First-principles data

Calculations on Ba4CaPu3O12 (C2/m, No. 12) with r²SCAN+U yield an energy above hull of 0.0 meV/atom and a density of 7.59 g/cm³.